First-principles data

1. diamond-cubic Ge [Fd-3m], interstitial Cr: HSE06 (remark: this charge state isn't settled) shortest Cr–Ge separation, defect charge +1 2.55 angstrom